First-principles data

crystal  case  theory  average distance from cobalt to the nitrogen donor in the ligand's ring [Å]  average Co–OH₂ bond length [Å]  number of H-bonds donated by the solute to the outer waters  number of solute–outer water hydrogen bonds with the solute as acceptor
aqueous [Co(C2H2N3)(C2H3N3)(H2O)4]⁺  octahedral, quartet, ligand bound by 2 ring N, protonated at ring N; ligand, in any protonation state: 1,2,4-triazole  B3LYP-D4/C-PCM with 12 explicit outer waters  2.120  2.169  8  6